DFT results

1. additional molybdenum atom in the amorphous HfAl2O5 matrix, charge +4, Fermi level at mid-gap, mean over cells' lowest sites: HSE06 on r²SCAN geometries (remark: not checked against measurements; a learned potential made the glass; the glass settled further in some cells) solution energy (against a free Mo atom) -3.33 eV
2. surface reaction ScCp2Cl(ads) + Al(CH3)2Cl(ads) → ScCp2(ads) + Al(CH3)2Cl2(ads) on Al/Sc-terminated Al3Sc(111): harmonic transition-state theory on RPBE//rev-vdW-DF2 (remark: the path may rise further; only an estimate, as no saddle converged; further bonds break past the saddle) log10 of the forward rate constant in s⁻¹ (200 °C, per site at unit coverages) 3.0, log10 of the forward rate constant in s⁻¹ (300 °C, per site at unit coverages) 4.7, log10 of the forward rate constant in s⁻¹ (400 °C, per site at unit coverages) 5.9, log10 of the backward rate constant in s⁻¹ (300 °C, per site at unit coverages) 10.5
3. surface reaction BH(ads) → B(ads) + H(ads) on Mo(321): rev-vdW-DF2 (remark: this method missed its lab check) activation barrier from the adsorbed reactant 0.39 eV
4. bare TiN(100) versus amorphous Si3N4 with 4.3 NH2 and 4.3 NH per nm², initial uptake of (2,4-dimethylpentadienyl)(ethylcyclopentadienyl)ruthenium after the inhibitor acetic acid (100 Pa; a layer with a one-molecule gap in each cell wherever it stays), precursor at 10 Pa: transition-state theory on optB88-vdW//r²SCAN+rVV10 (no better than guessing on published processes) (remark: r2SCAN+rVV10 missed its lab check on sticking probabilities; first steps on ideal surfaces, not a film's selectivity; one patch of a glass that a learned potential made; the slab has a lower form; this approach missed its lab check on selectivity; uptake on Si3N4 is rough; uptake on TiN(100) is rough) log10 of the uptake rate on TiN(100) over that on Si3N4 (250 °C) -0.3, log10 of the uptake rate on TiN(100) over that on Si3N4 (350 °C) -0.2
5. hydrogenation of hfac* by HCOOH* to hfacH* and HCOO* on Ir(111), Hhfac: hexafluoroacetylacetone (enol), hfac: hexafluoroacetylacetonate: r²SCAN+rVV10//rev-vdW-DF2 (remark: the same calculation in rev-vdW-DF2 missed its lab check; a lower minimum lies just before the saddle) activation barrier from the separately adsorbed reactants 0.00 eV
6. amorphous In-Ga-Zn oxide (In:Ga:Zn = 3:1:2), O atom (bonded to 3 In; to 4 In without the defect; 2.96 Å from the defect) at interstitial H (charge -1; as a hydroxyl; nearest metals Zn at 2.4 Å, Zn at 2.4 Å, In at 2.6 Å, In at 2.7 Å and In at 2.9 Å): DFT-r2SCAN (remark: such values missed their lab check; a learned potential made the glass; the structure isn't a minimum in HSE06; it may ionize in a larger cell; metals trap two of the electrons, and in HSE06 such forms are almost never as stable as charge +1; includes a lasting rearrangement of the glass) quadrupole coupling C_Q of ¹⁷O 5.12 MHz, field-gradient asymmetry η 0.55
7. polar orthorhombic (Pca21) Hf0.5Zr0.5O2 with Sm on 12.5% of the cation sites and compensating vacancies on 3.12% of the O sites, stress-free, one quasi-random Hf14Zr14Sm4O62 cell, single domain, axis 1 the long one and 3 along the polarization as counted from fluorite: DFT-r2SCAN (remark: not checked against measurements; the polar phase is strongly distorted; functionals disagree widely) piezoelectric constant e33 0.06 C/m²
8. amorphous Si3N4 with 4.3 NH2 and 4.3 NH per nm², H2 adsorbed on a full inhibitor layer of acetic acid (bound by AcOH + NH2* → C2H3O2* + NH3; 4.3 per nm²), 1.16 nm² cell, gas at 10 Pa: transition-state theory on HSE06-D3(BJ)//r²SCAN+rVV10 (remark: r2SCAN+rVV10 missed its lab check on layers' densities and losses; one patch of a glass that a learned potential made; the slab has a lower form) log10 of the equilibrium fractional coverage by the intact molecule, ignoring reactions (250 °C) -7.3